{"compound": "NbZrN2", "space_group": "P4/mmm", "system": "+1.5% uniaxial deformation along [100]", "method": "PBEsol", "atomic volume [Å3/atom]": 11.3}